Computed values

| Formula | Space group | System | Method | Theoretical energy gap [eV] |
|---|---|---|---|---|
| Ru3NiSi4 | Pm | -3.6% biaxial strain in the (100) plane | LDA (VWN) | 0.00 |